orthorhombic CsYZnTe3 [Cmcm] / an optimally tuned hybrid (PBE-based, with a spin-orbit correction) / calculated smallest vertical gap minus fundamental gap at the optimally tuned hybrid level: 0.05 eV